Simulation summary

| crystal | space group | system | theory | remark | result |
|---|---|---|---|---|---|
| InGa3AlSb5 | Imm2, no. 44 | - | r2SCAN+D4 | - | volume 30 Å³ per atom |
| HgInAt4 | I-4, no. 82 | - | PET-MAD-S 1.6 (machine-learned potential) | doubtful: it relaxed to a cell whose proportions differ from the given one's by over 8%; without LO-TO splitting | top optical phonon 105 cm⁻¹ |
| LuMgNO | P4/mmm, no. 123 | - | hybrid DFT (HSE06) | - | calculated smallest direct gap 2.113 eV; hole mass (harmonic mean over directions) 0.318 m_e |
| In3Al2NAs4 | R3m | - | PET-MAD-S 1.6 (machine-learned potential) | - | shear modulus (Hill average) 32.49 GPa; Young's modulus (Hill average) 84.22 GPa; elastic constant C11 115.6 GPa; elastic constant C12 45.15 GPa; elastic constant C13 40.05 GPa; elastic constant C33 139.7 GPa |
| In3NP2 | Imm2, no. 44 | - | DFT-PBEsol | - | bulk modulus 82 GPa |
| Rb3CuI2 | Immm, no. 71 | +1% biaxial strain parallel to (001) | MACE-MPA-0 (machine-learned potential) | - | energy relative to the unstrained cell 0.456 meV/atom; mean in-plane stress, positive in tension 0.145 GPa |
| Mo4AlPt3 | Amm2, no. 38 | - | DFT (LDA) | - | density of states within about 0.2 eV of the Fermi level 0.632 states/eV per atom |
| MgGePAs | I212121, no. 24 | - | WC | - | volume 23 Å³ per atom |
| Mg2Hg5S7 | R3m, no. 160 | [0001], [1-100] shear strain component = +1.5% | DFT-PBEsol | without LO-TO splitting | top optical phonon 357 cm⁻¹ |
| Zr3SiC | Pm-3m, no. 221 | - | hybrid DFT (HSE06) | - | volume 18 Å³ per atom |
| Ge4RuP4 | P1, no. 1 | - | DFT-PBEsol | without LO-TO splitting | top optical phonon 416 cm⁻¹ |
| VNb4N5 | P-6m2, no. 187 | - | WC | - | energy of formation -1.6 eV per atom |